First-principles data

compound & space group & case & theory & remark & ¹⁷⁷Hf isotropic hyperfine parameter a_iso [MHz] & ¹⁷⁷Hf anisotropic hyperfine parameter b (A∥ = a + 2b) [MHz] \\
\hline
monoclinic HfO2 & P21/c & La on Hf's site next to interstitial H, charge +1, spin 1/2, about C1 symmetry, nucleus: Hf with 7 O at 2.03 to 2.23 Å, 3.1 Å from the atom with the most spin & PBEsol on HSE06 geometries & the isotropic part lacks core polarization & -6.97 & -0.26 \\